DD-RSH-CAM+SOC run on Zn2Ge2P2SbAs in P1 finished: calculated E_g = 1.10 eV
HSE06 run on CaTiF6 (calcium hexafluorotitanate) in Fm-3m finished: calculated E_g = 7.05 eV
r2SCAN+D3(BJ) run on Rb2PdSe2 in Immm, using the Cs2PdSe2 cell parameters finished: calculated E_g = 1.04 eV
r2SCAN-L run on ordered Cd0.75Hg0.25Te in R3m, +2.25% strain applied along the [1-100] axis finished: calculated E_g = 0.37 eV [experiment: Cd0.75Hg0.25Te (alloy, F-43m): optical gap 1.15 eV (film, electrodeposited as x = 0.72, annealed at 300 C with Hg loss, optical absorption)]
DD-r2SCANH run on BaGe2F6 in Immm finished: calculated E_g = 6.41 eV
HSE06 run on Lu4Cu4O4SSe3 in P4mm, using the La4Cu4O4SSe3 cell parameters finished: calculated E_g = 1.66 eV
RS-DDH run on Li2CdSnS4 in I-42m, (001) in-plane biaxial strain of +3% finished: calculated E_g = 3.16 eV [experiment: unstrained Li2CdSnS4 (Pmn21): optical gap 3.26 eV (diffuse-reflectance spectroscopy)]
r2SCAN+rVV10 run on HfPt2Se4Te2 in P-3m1 finished: calculated E_g = 0.00 eV
LDA run on PbAs2O6 in P-31m finished: calculated E_g = 1.97 eV
r2SCAN+SOC run on BeCd2Zn2Te5 in R3m, using the BeHg2Zn2Te5 cell parameters finished: calculated E_g = 1.14 eV
CAM-B3LYP run on CdHg2MgTe4 in I-4 finished: calculated E_g = 3.38 eV
PBE0 run on CaZn2As2 in P-3m1, -1% biaxial strain in the (0001) plane finished: calculated E_g = 1.99 eV